Computed values

Compound; Symmetry; System; Theory; Remark; Result
Mg3Be3Se5Te; P3m1, trigonal; -; DFT-PBEsol; -; "elastic constant C13 34.60 GPa; elastic constant C33 120.3 GPa; elastic constant C44 14.73 GPa; Poisson's ratio (Hill average) 0.328; longitudinal speed of sound in a polycrystal 4.709 km/s; transverse speed of sound in a polycrystal 2.384 km/s"
PtAuAg2; R-3m; -2.4% uniaxial strain along [0001]; DFT-r2SCAN; -; "lattice constant a 2.864 Å; lattice constant c 27.95 Å; density 15.25 g/cm³; mean distance to the nearest neighbour 2.836 Å; shortest distance from Ag to its first shell of neighbours 2.826 Å; longest distance from Ag to its first shell of neighbours 2.886 Å"
LaMn2In2B; P4/mmm; on the lattice of LaRu2In2B; BEEF-vdW; -; net moment 0.8 μB per atom
Ba3Mg6Pt3Ag2Au; Fmm2, orthorhombic; +3% biaxial strain in the (010) plane; HSE12s; doubtful: the average over energy may be far from the value at the Fermi level itself, and can even change the other way; density of states within about 0.4 eV of the Fermi level 0.386 states/eV per atom